interstitial Ga near the interface of amorphous SiO2 on amorphous InGaZnO4 (model 2), 0.5 Å into the amorphous InGaZnO4 from interface 2, bonded to 5 O at charge +3, bonded to 1 In + 3 O at charge +1 | TASK (remark: one site in one model; the glass itself may hold the carrier; includes a wider rearrangement of the stack; the defect moves or rebonds away from this site; not converged with the cell's size; its depth differs with its charge; the same calculation in HSE06 missed its lab check) | transition level above valence band of amorphous InGaZnO4 (+3/+1) 2.07 eV
an O vacancy with 2 N in place of 2 O beside it near the interface of amorphous Al2O3 on amorphous InGaZnO4, 1.2 Å into the amorphous Al2O3 from interface 1 | HSE06 (remark: one site in one model; includes a wider rearrangement of the stack; an unsure charge correction; this method missed its lab check) | transition level above valence band of amorphous InGaZnO4 (+4/0) 1.58 eV
Mg_Ga defect near the interface between amorphous HfO2 and the amorphous InGaZnO4 beneath it, 3.1 Å into the amorphous InGaZnO4 from interface 1 | HISS (remark: one site in one model; a metastable level in HSE06; includes a wider rearrangement of the stack; the same calculation in HSE06 missed its lab check) | transition level above valence band of amorphous InGaZnO4 (0/-1) 1.51 eV